Within rev-vdW-DF2, SiH₄* → SiH₃* + H* on the Ni-terminated (100) surface of δ-Ni₂Si (b < a < c setting) with 2.9 PF₃/nm² preadsorbed (periodic surface cell of 1.05 square nanometres) (remark: this method missed its lab check on clean surfaces' barriers; the layer rearranges into a higher form than its reference, and a lower one may exist) is found to have an Ea,rev (from separately adsorbed products) of 0.28 eV.
Within optB88-vdW//rev-vdW-DF2, the surface reaction SiH₂I₂* → SiH₂I* + I* on silicon-terminated C54-TiSi₂(111) precovered with 5.9 iodine atoms/nm² (periodic surface cell of 1.36 square nanometres) (remark: the same calculation in rev-vdW-DF2 missed its lab check on clean surfaces' barriers; the surface itself rearranges; the layer has a lower arrangement that the search missed) is found to have an Ea,rev (from separately adsorbed products) of 1.34 eV.
the dissociation of adsorbed N₂H₄ into adsorbed NH₂NH and H on C₂H₅-precovered Ru(101̄5) (5.9 C₂H₅ per nm²) (periodic surface cell of 1.35 square nanometres) was studied in RPBE//rev-vdW-DF2 (remark: the layer rearranges into a lower form than its reference; the layer rearranges into a higher form than its reference, and a lower one may exist; the layer has a lower arrangement that the search missed; the barrier may be too high, as the path starts above the reactants' lowest state; the search may have missed a lower arrangement of the layer), where its Ea,rev (from separately adsorbed products) equals 1.34 eV.
the dissociation SiH₃Cl* → SiH₃* + Cl* on the mixed Ru/Si-terminated RuSi(110) surface (CsCl structure) precovered with 2.1 tmm per nm² (0.97 nm² cell, tmm: trimethylenemethane) was studied in RPBE//rev-vdW-DF2 (remark: the barrier may be too high, as the path starts above the reactants' lowest state; the path may rise further; only an estimate, as no saddle converged), where its Ea,rev (from separately adsorbed products) equals 0.69 eV and its TS energy vs. gas-phase reactant equals -0.06 eV.
Within r2SCAN+rVV10//rev-vdW-DF2, the reaction Ir(cyclo[CCH2CH2CHCHCH2CH2CH])(MeCp)* → Ir(MeCp)* + cyclo[CCH2CH2CHCHCH2CH2CH]* on Ir(111) precovered with 3.7 N per nm² (periodic surface cell of 1.61 square nanometres) (remark: the same calculation in rev-vdW-DF2 missed its lab check on clean surfaces' barriers; DFT didn't follow the whole path) is found to have an Ea,rev (from separately adsorbed products) of 2.32 eV.
Within RPBE//rev-vdW-DF2, the surface reaction N₂H₄(ads) + F(ads) → NH₂NH(ads) + HF(ads) on Mo(321) bearing 10.8 preadsorbed F per nm² (periodic surface cell of 1.11 square nanometres) is found to have an Ea,rev (from separately adsorbed products) of 0.75 eV.
the reaction H2O* → OH* + H* on Si-terminated tetragonal WSi2(112) precovered with 14.5 O per nm² (1.24 nm² cell) was studied in optB88-vdW//rev-vdW-DF2 (remark: the same calculation in rev-vdW-DF2 missed its lab check on clean surfaces' barriers; the surface itself rearranges; the layer rearranges into a lower form than its reference; the layer rearranges into a higher form than its reference, and a lower one may exist; the layer has a lower arrangement that the search missed; may include a further rebuilding of the surface; only an estimate, as no saddle converged), where its Ea,rev (from separately adsorbed products) equals 2.60 eV.